formula; case; method; remark; result
a-SiO2/a-InGaZnO4 stack; "O vacancy (charge 0; 2.2 Å into the amorphous InGaZnO4 from the interface; nearest its centre are Ga at 1.6 Å, Zn at 1.6 Å and Zn at 1.7 Å) in a stack"; PBEsol on HSE06 geometries; "atoms' shifts narrowly missed their lab check; one small model of the interface"; "defect-induced initial-state Ga 2p CLS of a single atom at 1.6 Å from the centre of the defect 0.61 eV; defect-induced initial-state Zn 2p CLS of a single atom at 1.6 Å from the centre of the defect 0.93 eV; defect-induced initial-state Zn 2p CLS of a single atom at 1.7 Å from the centre of the defect 1.06 eV; defect-induced initial-state O 1s CLS of a single atom at 2.8 Å from the centre of the defect 0.09 eV; defect-induced initial-state O 1s CLS of a single atom at 2.9 Å from the centre of the defect 0.04 eV; initial-state contribution to the defect-induced O 1s binding-energy shift ΔE_B, averaged over 2 atoms at a distance of 3.0 Å from the defect center 0.13 eV"
Al2O3 on Ga-terminated GaAs(001); "Ga dangling bond (backed by two As and one O) (charge 0; spin moment 1 μB; 0.5 Å into the GaAs from the interface; nearest its centre are Ga at 0.0 Å, O at 1.9 Å and As at 2.5 Å) in a stack"; PBEsol on HSE06 geometries; "atoms' shifts narrowly missed their lab check; one small model of the interface"; "defect-induced initial-state Ga 2p CLS of a single atom at 3.5 Å from the centre of the defect 0.00 eV; defect-induced initial-state O 1s CLS of a single atom at 3.7 Å from the centre of the defect 0.01 eV; defect-induced initial-state Ga 2p CLS of a single atom at 3.8 Å from the centre of the defect 0.00 eV; initial-state contribution to the defect-induced O 1s binding-energy shift ΔE_B, averaged over 2 atoms at a distance of 3.8 Å from the defect center 0.03 eV; defect-induced initial-state Ga 2p CLS of a single atom at 3.9 Å from the centre of the defect 0.01 eV; initial-state contribution to the defect-induced Al 2p binding-energy shift ΔE_B, averaged over 2 atoms at a distance of 4.0 Å from the defect center 0.01 eV"